Calculated properties

Within HSE06, MnFe5CoGe (P2/m, monoclinic) (under biaxial strain of +3% in the (100) plane, other dimensions fixed) is found to have a computed band gap of 0.00 eV. Within HSE06, Au2CuAlTe4 (Aem2, orthorhombic) (under 1.5 GPa pressure) is found to have a computed band gap of 0.00 eV. ordered MgTe0.75S0.25 (Amm2, orthorhombic) was studied in M08-SO, where its computed band gap equals 3.84 eV. Within r2SCAN+SOC, LiEuBi (P63/mmc, hexagonal) (in the unit cell of LiBaBi) is found to have a computed band gap of 0.00 eV. Within HSEsol, VRu2Zn (Fm-3m, cubic) is found to have a computed band gap of 0.00 eV. Within LDA, BaY2S2 (I4/mmm, tetragonal) is found to have a computed band gap of 0.00 eV. Ba3HfTiMnO9 (P3m1, trigonal) was studied in r2SCAN, where its computed band gap equals 2.13 eV. ZrTa2C3 (I4/mmm, tetragonal) was studied in optB88-vdW, where its computed band gap equals 0.00 eV. La2Sc2In2O (I4/mmm, tetragonal) was studied in HSEsol, where its computed band gap equals 0.00 eV. C3Br6 (P-1, triclinic) was studied in HSE06+D3(BJ), where its computed band gap equals 3.39 eV. Within rev-vdW-DF2, CuBi (Pmma, orthorhombic) (under biaxial strain of +1% in the (001) plane) is found to have a computed band gap of 0.00 eV. In experiments on unstrained CuBi (phase not stated), the band gap is 0 eV (a metal, no gap). KTlCl4 (I41/a) (+4.5% biaxial strain in the (100) plane, other dimensions held) was studied in HSE06, where its computed band gap equals 3.89 eV.